DFT results

1. ScInO3 (R-3): DFT-LDA lowest optical phonon frequency at Γ (imaginary shown as negative) 143.9 cm-1
2. GeBiTe2 (P2/m): DFT (PBEsol) lowest optical phonon frequency at Γ (imaginary shown as negative) -90.96 cm-1
3. CdGeN2 (P3m1): PET-OMAD-S (machine-learned potential) lowest optical phonon frequency at Γ (imaginary shown as negative) 84.08 cm-1
4. InAlSbBi (R3m): SevenNet-0 (machine-learned potential) lowest optical phonon frequency at Γ (imaginary shown as negative) 37.45 cm-1
5. KGaF4 (I-4m2): PET-MAD-S 1.6 (machine-learned potential) lowest optical phonon frequency at Γ (imaginary shown as negative) -36.02 cm-1
6. ScBSe3 (I-4m2): DFT-LDA lowest optical phonon frequency at Γ (imaginary shown as negative) 38.31 cm-1
7. ordered Ge0.5SiSn0.5C (P3m1): PET-OMat-S (machine-learned potential) lowest optical phonon frequency at Γ (imaginary shown as negative) 78.97 cm-1
8. CoPdNi2 (C2/m): EAM (force field) lowest optical phonon frequency at Γ (imaginary shown as negative) 115.0 cm-1
9. Hf2ZrSSe5 (Cm): PET-OMAD-S+D3(BJ) (machine-learned potential) lowest optical phonon frequency at Γ (imaginary shown as negative) 56.98 cm-1
10. LaYSi (I4/mmm): DFT (PBEsol) lowest optical phonon frequency at Γ (imaginary shown as negative) 55.60 cm-1
11. NaYZnN2 (I4mm): PET-OMAD-S (machine-learned potential) lowest optical phonon frequency at Γ (imaginary shown as negative) 120.8 cm-1
12. IrCo2Ni (P21/m): PET-OMat-S (machine-learned potential) lowest optical phonon frequency at Γ (imaginary shown as negative) 93.56 cm-1